r2SCAN+rVV10 run on monoclinic Th₄Sb₂AsP (P2/m) finished: electrons per atom (filled shells, Th 6d) = 2.7, electrons per atom (filled shells, Th 5f) = 0.5, band centre from the Fermi level (filled shells, Th 5f) = -1.85 eV, electrons per atom (filled shells, Sb 5s) = 1.4, band centre from the Fermi level (filled shells, Sb 5s) = -9.46 eV, electrons per atom (filled shells, Sb 5p) = 3.6
r2SCAN meta-GGA run on orthorhombic LaFe₄Al (Cmmm) finished: electrons per atom (filled shells, Al 3p) = 2.6, band centre from the Fermi level (filled shells, Al 3p) = -2.76 eV
r2SCAN meta-GGA run on V7W6 (R-3m) finished: electrons per atom (filled shells, V 3d) = 4.0, band centre from the Fermi level (filled shells, V 3d) = -1.84 eV, electrons per atom (filled shells, W 5d) = 4.9, band centre from the Fermi level (filled shells, W 5d) = -2.49 eV
r2SCAN meta-GGA run on tetragonal SrNb₄O₆ (P4/mmm) finished: electrons per atom (filled shells, Nb 4d) = 3.4, band centre from the Fermi level (filled shells, Nb 4d) = -3.95 eV, electrons per atom (filled shells, O 2p) = 4.9, band centre from the Fermi level (filled shells, O 2p) = -6.25 eV
r2SCAN meta-GGA run on La3Co2Ga2N3 (I4/mmm) finished: electrons per atom (filled shells, La 5d) = 1.6, band centre from the Fermi level (filled shells, La 5d) = -2.52 eV, electrons per atom (filled shells, La 4f) = 0.2, band centre from the Fermi level (filled shells, La 4f) = -2.10 eV, electrons per atom (filled shells, Co 3d) = 7.8, band centre from the Fermi level (filled shells, Co 3d) = -1.80 eV
r2SCAN meta-GGA run on AlB2-type VB₂ (P6/mmm) finished: electrons per atom (filled shells, V 3d) = 3.9, band centre from the Fermi level (filled shells, V 3d) = -3.42 eV, electrons per atom (filled shells, B 2p) = 2.6, band centre from the Fermi level (filled shells, B 2p) = -6.34 eV
r2SCAN meta-GGA run on hexagonal YPd₆Sn₄ (P6̄m2) finished: electrons per atom (filled shells, Y 4d) = 2.0, band centre from the Fermi level (filled shells, Y 4d) = -2.36 eV, electrons per atom (filled shells, Pd 4d) = 9.3, band centre from the Fermi level (filled shells, Pd 4d) = -3.43 eV, electrons per atom (filled shells, Sn 5s) = 1.4, band centre from the Fermi level (filled shells, Sn 5s) = -8.14 eV
r2SCAN meta-GGA run on monoclinic PdAu₅Ga₄ (C2/m) finished: electrons per atom (filled shells, Ga 4p) = 2.1, band centre from the Fermi level (filled shells, Ga 4p) = -3.92 eV
r2SCAN meta-GGA run on Ti4Co5Al (P4/mmm) finished: electrons per atom (filled shells, Ti 3d) = 2.9, band centre from the Fermi level (filled shells, Ti 3d) = -2.42 eV, electrons per atom (filled shells, Co 3d) = 7.8, band centre from the Fermi level (filled shells, Co 3d) = -2.49 eV, electrons per atom (filled shells, Al 3p) = 2.5, band centre from the Fermi level (filled shells, Al 3p) = -3.84 eV
r2SCAN+rVV10 run on monoclinic Rb₃LaSm₂S₆ (C2/m) finished: electrons per atom (filled shells, S 3p) = 4.9, band centre from the valence band top (filled shells, S 3p) = -1.15 eV
r2SCAN meta-GGA run on hexagonal Sr₆FeN₅ (P6₃/mcm) finished: electrons per atom (filled shells, Fe 3d) = 6.2, band centre from the valence band top (filled shells, Fe 3d) = -3.41 eV, electrons per atom (filled shells, N 2p) = 4.7, band centre from the valence band top (filled shells, N 2p) = -2.21 eV
r2SCAN+rVV10 run on rhombohedral BaZr₄S₈ (R3̄m) finished: electrons per atom (filled shells, Ba 5p) = 6.0, band centre from the Fermi level (filled shells, Ba 5p) = -13.94 eV, electrons per atom (filled shells, Zr 4d) = 2.7, electrons per atom (filled shells, S 3p) = 4.7, band centre from the Fermi level (filled shells, S 3p) = -3.98 eV
r2SCAN meta-GGA run on tetragonal Li₇AsN₄ (P4₂/nmc) finished: electrons per atom (filled shells, As 4s) = 1.1, band centre from the valence band top (filled shells, As 4s) = -12.98 eV, electrons per atom (filled shells, As 4p) = 1.5, band centre from the valence band top (filled shells, As 4p) = -4.34 eV, electrons per atom (filled shells, N 2p) = 4.7, band centre from the valence band top (filled shells, N 2p) = -1.89 eV
r2SCAN+U run on orthorhombic Bi₃CoO₇ (Ama2) finished: electrons per atom (filled shells, O 2p) = 5.0, band centre from the valence band top (filled shells, O 2p) = -3.26 eV
r2SCAN meta-GGA run on monoclinic PtAu(SO₄)₂ (C2/m) finished: electrons per atom (filled shells, O 2p) = 4.8, band centre from the valence band top (filled shells, O 2p) = -4.69 eV
r2SCAN+rVV10 run on monoclinic Cs₃KCu₂As₂ (Pm) finished: electrons per atom (filled shells, As 4s) = 1.7, band centre from the valence band top (filled shells, As 4s) = -9.89 eV, electrons per atom (filled shells, As 4p) = 4.6, band centre from the valence band top (filled shells, As 4p) = -1.63 eV